Nb in R-3m; HSE06 hybrid DFT; computed band-gap energy: 0.0 eV [lab value: Nb (phase not stated): band gap 0 eV (a metal, no gap)]
tetragonal In$_{2}$Ga$_{2}$AlAs$_{5}$ in I$\bar{4}$m2, #119; HSE06 hybrid DFT (remark: without LO-TO splitting); highest-frequency Γ mode without LO–TO splitting: 370 cm-1
orthorhombic MgNiO$_{2}$ in Pmmm, #47; AM05; harmonic average of the effective mass of holes over crystal directions: 0.879 m0; maximum site-projected spin moment: 1.177 Bohr magnetons
orthorhombic Sn$_{2}$CN$_{4}$ in Aea2, #41, +2.4% strain along [001], no Poisson relaxation; DFT (PBEsol); lowest zone-center optical phonon frequency (negative if imaginary): 34.03 cm-1; mean electronic dielectric constant ε$_{∞}$: 4.495; zero-frequency electronic refractive index (directional average): 2.120
rhombohedral Mg$_{2}$STe in R3m, #160; PET-OMAD-S (machine-learned potential); atomic volume: 28 A^3/atom
rhombohedral KNbO$_{3}$; DSH; computed band-gap energy: 4.7 eV
rhombohedral AgI$_{3}$ in R$\bar{3}$m, #166; rSCAN; heat of formation: -0.3 eV/atom
tetragonal HfZrAu$_{8}$ in P4/m, #83; DFT (PBEsol) (remark: doubtful); density of states within about 0.2 eV of the Fermi energy: 0.343 states/eV per atom
PtSi4C4Sn in P3m1, +1% biaxial strain in the (11-20) plane; BLYP; density of states within about 0.2 eV of the Fermi energy: 0.145 states/eV per atom; strain energy: 2.818 meV/atom; mean in-plane stress σ$_{∥}$ (positive = tensile): 3.354 GPa
tetragonal FeCoNi$_{2}$ in P4/mmm, #123, ε$_{biax}$ = +2% in the (001) plane; r2SCAN meta-GGA; density of states within about 0.2 eV of the Fermi energy: 0.629 states/eV per atom; Fermi-surface average of v$_{F}$: 3.828 10⁵ m/s; near-E$_{F}$ spin polarization: -55.31 %; maximum site-projected spin moment: 3.079 Bohr magnetons; strain energy: 8.095 meV/atom; mean in-plane stress σ$_{∥}$ (positive = tensile): 5.467 GPa
CsRbZn2P2 in P-3m1; vdW-DF; heat of formation: -0.6 eV/atom
half-Heusler TiCoAs; DFT-LDA (remark: doubtful); harmonic average of the effective mass of holes over crystal directions: 1.315 m0
orthorhombic CaAg$_{3}$Si$_{2}$ in Cmmm, #65; optB88-vdW; atomic volume: 19 A^3/atom
trigonal Cs$_{6}$OTe$_{2}$ in P$\bar{3}$m1, #164; r2SCAN+D3(BJ); computed band-gap energy: 2.2 eV
orthorhombic Zr$_{2}$Pd in Fmmm, #69; HSE06 hybrid DFT; density of states within about 0.4 eV of the Fermi energy: 0.547 states/eV per atom
triclinic MgSb$_{4}$O$_{8}$ in P$\bar{1}$, #2; SCAN0; computed band-gap energy: 3.5 eV
Ga2TeSSe in Cc; revTPSS (remark: doubtful: it includes the strain energy of another functional's geometry); formation energy referenced to the I41md phases of Ga$_{2}$S$_{2}$Se and Ga$_{2}$Te$_{2}$Se: -3.644 meV/atom
wurtzite MgSe; r2SCAN meta-GGA; lowest zone-center optical phonon frequency (negative if imaginary): 60.33 cm-1; mean electronic dielectric constant ε$_{∞}$: 4.235; zero-frequency electronic refractive index (directional average): 2.058; signed birefringence (n$_{ε}$ − n$_{ω}$): 0.023 [lab value: MgSe (phase not stated): refractive index 2.42 (at 589 nm); MgSe (rock salt, Fm-3m): electronic permittivity 5.9]
rhombohedral Sn$_{3}$CdSSe$_{3}$ in R3m, #160; SevenNet-l3i5 (machine-learned potential); heat of formation: -0.4 eV/atom
cubic TiFeCoSi in F$\bar{4}$3m, #216, ε$_{biax}$ = +1.5% in the (001) plane; vdW-DF; density of states within about 0.2 eV of the Fermi energy: 0.483 states/eV per atom; Fermi-surface average of v$_{F}$: 2.181 10⁵ m/s; near-E$_{F}$ spin polarization: 98.09 %; maximum site-projected spin moment: 0.603 Bohr magnetons
monoclinic Mg$_{2}$CdHgTe$_{4}$ in Pm, #6; r2SCAN meta-GGA; computed band-gap energy: 1.1 eV
orthorhombic Ti$_{3}$V$_{3}$Mo$_{2}$WCo$_{3}$ in Imm2, #44; SevenNet-0 (machine-learned potential); Voigt–Reuss–Hill shear modulus: 32.93 GPa; VRH-averaged elastic modulus E: 93.73 GPa; ω$_{max}$(Γ) of the simulation cell: 257.1 cm-1; formation energy referenced to the F$\bar{4}$3m phases of TiVMoCo and TiVWCo: -3.038 meV/atom; ν$_{VRH}$: 0.423; longitudinal wave velocity of the polycrystalline aggregate: 5.421 km s⁻¹
hexagonal CdS in P6$_{3}$mc, #186; HSE06 hybrid DFT; computed band-gap energy: 2.1 eV [lab value: CdS (zincblende, F-43m): band gap 2.53 eV (300 K, direct)]
orthorhombic ScAl$_{3}$N$_{4}$ in Amm2, #38, ε$_{biax}$ = +2% in the (010) plane; PET-MAD-S 1.6 (machine-learned potential); atomic volume: 12 A^3/atom
triclinic KCdSbBr$_{5}$Cl in P1, #1; r2SCAN meta-GGA; density ρ: 3.733 g/cm^3; average nearest-neighbor distance: 2.782 Å; lattice parameter along the a axis: 7.106 Å; b lattice parameter: 7.118 Å; c-axis length: 7.127 Å; average distance between Cl and its 2 nearest neighbours: 2.670 Å
orthorhombic SbInO$_{3}$ in Pna2$_{1}$, #33; DFT (PBEsol); mean electronic dielectric constant ε$_{∞}$: 5.938; zero-frequency electronic refractive index (directional average): 2.437
rhombohedral BaCuGa$_{2}$ in R$\bar{3}$m, #166; HSE06 hybrid DFT; computed band-gap energy: 0.0 eV
hexagonal YRh$_{2}$Ga$_{3}$ in P6/mmm, #191; AM05; density of states within about 0.2 eV of the Fermi energy: 0.560 states/eV per atom
rhombohedral Ga$_{2}$Al$_{3}$N$_{5}$ in R3m, #160; mTASK; effective mass of electrons: 0.25 m0
infinite-layer SrCuO2 in P4/mmm, +1.6% biaxial strain in the (001) plane; optPBE-vdW; lowest zone-center optical phonon frequency (negative if imaginary): 135.8 cm-1
orthorhombic Ag$_{2}$AsS$_{3}$ in Imm2, #44; MACE-MPA-0 (machine-learned potential); lowest zone-center optical phonon frequency (negative if imaginary): 39.78 cm-1
Sc3Ga2N5 in R-3m; DFT (PBEsol); heat of formation: -1.3 eV/atom